DFT results

PET-OMAD-S (machine-learned potential) run on Cd3MgTe4 (P-4m2) finished: bulk modulus B_0 = 39 GPa
MACE-MPA-0 (machine-learned potential) run on Ba2Sc2Ag2SeS5 (Cm, no. 8) finished: bulk modulus B_0 = 54 GPa
hybrid DFT (HSE06) run on CaGeF6 (R-3) finished: bulk modulus B_0 = 10 GPa
PET-OMAD-S (machine-learned potential) run on ZrPtZn2 (F-43m) finished: bulk modulus B_0 = 146 GPa
MACE-MPA-0 (machine-learned potential) run on InAu2Bi (Pm, no. 6) (remark: doubtful: it relaxed to a cell whose proportions differ from the given one's by over 8%) finished: bulk modulus B_0 = 64 GPa
PET-OMat-S (machine-learned potential) run on Mo2SiGe (Cmmm, no. 65) finished: bulk modulus B_0 = 171 GPa
DFT-PBEsol run on AgZrZn2 (Amm2, no. 38) finished: bulk modulus B_0 = 109 GPa
PET-OMat-S (machine-learned potential) run on Zn3Ga3Sb2AsS3 (Cm, no. 8) finished: bulk modulus B_0 = 53 GPa
BEEF-vdW run on HfNbMn2 (P4/mmm, no. 123) finished: bulk modulus B_0 = 187 GPa
PET-OMAD-S (machine-learned potential) run on B5P2As2Sb (Imm2, no. 44) finished: bulk modulus B_0 = 137 GPa
PET-OMat-S (machine-learned potential) run on Hf2CSb (R-3m, no. 166) finished: bulk modulus B_0 = 133 GPa
SevenNet-0 (machine-learned potential) run on Cu2ZnIn2Se4S (Cm) finished: bulk modulus B_0 = 51 GPa
DFT-PBEsol run on Mn3MoCo4 (I4/mmm, no. 139) (remark: doubtful) finished: bulk modulus B_0 = 239 GPa
DFT (r2SCAN) run on SrCaAuAs (F-43m, no. 216) finished: bulk modulus B_0 = 51 GPa
DFT-PBEsol run on Sc2VPO8 (I-4m2, no. 119) finished: bulk modulus B_0 = 161 GPa
DFT (r2SCAN) run on InAlBSb3 (Cm, no. 8) finished: bulk modulus B_0 = 60 GPa
PET-OMAD-S (machine-learned potential) run on BaTiNb2O8 (P-3m1) finished: bulk modulus B_0 = 70 GPa
DFT (r2SCAN) run on MnRuP4 (P2/m) (remark: doubtful) finished: bulk modulus B_0 = 139 GPa
hybrid DFT (HSE06) run on Ti5Cu (Cmmm, no. 65) finished: bulk modulus B_0 = 121 GPa
PET-OMat-S (machine-learned potential) run on Zr3MoPt2Si3 (Amm2, no. 38) finished: bulk modulus B_0 = 175 GPa
DFT-PBEsol run on TaTiCo6 (P4/mmm, no. 123) finished: bulk modulus B_0 = 257 GPa
DFT-PBEsol run on Zr2TaN3 (Immm, no. 71) finished: bulk modulus B_0 = 297 GPa
SevenNet-l3i5 (machine-learned potential) run on Zr2TiO (C2/c, no. 15) finished: bulk modulus B_0 = 158 GPa
EAM (force field) run on Ti3Cu (Pm-3n) finished: bulk modulus B_0 = 96 GPa